Computed values

* Sr2NiTeO6 in I4/m, neutral Sr vacancy, 30-atom cell: LDA (remark: not the ground state; doubtful: the moment doesn't fit the electron count, so bands are partly filled on this k-mesh) net spin magnetisation per cell 7.431 μB, maximum local spin moment 1.670 μB
* (11-20)-oriented hexagonal HfNiP surface in P6_3/mmc, no. 194, 7.4 Å film: PET-OMat-S (machine-learned potential) surface energy σ 1.96 J/m²
* Pb2Cl5F in I4mm: HSE06 (remark: doubtful: the cell and its end members may not have kept one structure) E_mix (ref. PbF3 and PbCl3, both Fm-3m) -9.354 meV atom⁻¹
* (10-10)-oriented trigonal Cd5ZnS2Se4 surface in P31m, no. 157, 18.9 Å film: r2SCAN-L calculated band gap 1.50 eV
* orthorhombic Sr2MgSb2 in Cmc2_1, no. 36: HSE06 calculated band gap 1.31 eV
* orthorhombic lithium metastannate (Li2SnO3) in Cmc2_1, no. 36, (100)-oriented surface, 5.0 Å film: PET-MAD-S 1.6 (machine-learned potential) surface energy σ 0.73 J/m²
* (100)-oriented tetragonal Cs2AgAuCl6 surface in I4/mmm, no. 139, 10.8 Å film: r2SCAN ionization potential 6.39 eV
* HfPtSe2Te2, neutral Hf vacancy defect (VHf) in a sheet, 36-atom cell, from the pure elements: PET-MAD-S 1.6 (machine-learned potential) energy of formation 5.23 eV
* OsGa2 in Fddd, (001) surface, 6.5 Å film: r2SCAN surface energy σ 1.96 J/m²
* monoclinic Sn2Ge2Si9C in Cm, no. 8: r2SCAN G_VRH 58.47 GPa, aggregate Young's modulus Y (VRH) 142.6 GPa, E_mix (ref. Ge4Si9C and Sn4Si9C, both Cm) 7.642 meV atom⁻¹, Poisson's ratio from the Hill-averaged bulk and shear moduli 0.220, polycrystalline longitudinal sound velocity 6.569 km s⁻¹, aggregate shear-wave velocity VS 3.937 km s⁻¹
* KF in Pm-3m, S substituting for F, 1 in 16: mBJ net spin magnetisation per cell 1 μB, maximum local spin moment 0.703 μB
* monoclinic HfZr4TiN6 in Pm, no. 6, B substituting for N (BN) (next to 2 Ti and 4 Zr), 1 in 12: r2SCAN mean density of states in a window of roughly ±0.4 eV centred on EF 0.322 states/eV per atom
* trigonal Mg3Nb6O11 in P-3m1, no. 164: revM11 calculated max. energy gap near EF 6.584 eV, calculated energy gap between occupied and unoccupied states 6.584 eV
* monoclinic MnCoP6 in C2/m, no. 12: PBEsol+DMFT largest screened d-shell local moment in the paramagnetic phase 1.968 μB, max. instantaneous d moment 2.469 μB
* (11-20)-oriented hexagonal BaPdAs surface in P-6m2, no. 187, 10.8 Å film: HSE06 calculated band gap 0.00 eV
* (110)-oriented tetragonal Ca2PtAu surface in P4/mmm, no. 123, 12.4 Å film: HSE06 (remark: doubtful) E_vac − EF 2.89 eV
* tetragonal Ni12AlAs3 in P4/mmm, no. 123: HSE06 mean density of states in a window of roughly ±0.4 eV centred on EF 0.421 states/eV per atom
* Hf2FePtSb2 in I-42d: r2SCAN (remark: without LO-TO splitting) highest optical phonon frequency at Γ 262 cm-1
* Zn2SSe in Pmc21, Al substituting for Zn (site 3 of 4), 1 in 16: PET-OMat-S (machine-learned potential) substitution energy 0.25 eV
* Ag5Al in Cmmm, (010) surface, 6.0 Å film: EAM (force field) surface energy σ 0.96 J/m²
* (100)-oriented monoclinic Ag4Cu surface in C2/m, no. 12, 9.4 Å film: HSE06 (remark: doubtful: it includes the strain energy of another functional's geometry) surface energy σ 0.98 J/m²
* (110)-oriented tetragonal MgSc3Ir2 surface in P4/mmm, no. 123, 8.8 Å film: HSEsol+SOC E_vac − EF 3.83 eV
* PtIn2 in Fm-3m: HSE03 mean density of states in a window of roughly ±0.4 eV centred on EF 0.378 states/eV per atom
* SrMg2SnSi in I4mm, (100) surface, 6.9 Å film: PBEsol E_vac − EF 3.74 eV
* rhombohedral BaIrZnIn in R3m, no. 160, Cd substituting for Zn (CdZn), 1 in 8: optB88-vdW mean density of states in a window of roughly ±0.4 eV centred on EF 0.587 states/eV per atom
* tetragonal Y2Pt3PdGe4 in P-4m2, no. 115, neutral Ge vacancy defect (VGe) (site 3 of 3), 30-atom cell, from the pure elements: PET-OMAD-S (machine-learned potential) energy of formation 2.18 eV
* cubic IrRhCuSi in F-43m, no. 216, neutral Ir vacancy defect (VIr), 32-atom cell, from the pure elements: HSE06 (remark: doubtful: it includes the strain energy of another functional's geometry) energy of formation 1.23 eV
* Ti3C2O in C2/m, (010) surface, 13.6 Å film: HISS calculated band gap 0.00 eV
* tetragonal LaYBi in I4/mmm, no. 139: r2SCAN unit-cell edge length a 4.547 Å, lattice parameter c 18.04 Å, density ρ 7.781 g/cm^3, average nearest-neighbor distance 3.176 Å, shortest interatomic distance 3.156 Å
* tetragonal U2PN2 in I4/mmm, no. 139: PBEsol+SOC (remark: doubtful) maximum local spin moment 0.687 μB, maximum absolute local orbital moment 0.496 μB; vs experiment: U2PN2 (P-3m1): ordered moment = 1.7 μB (for U, 4.2 K)
* Ti4InBiN2 in P-6m2: r2SCAN mean density of states in a window of roughly ±0.4 eV centred on EF 0.607 states/eV per atom
* tetragonal V8Ni in I4/mmm, no. 139: HSE06 (remark: doubtful: it includes the strain energy of another functional's geometry) formation energy -0.07 eV atom⁻¹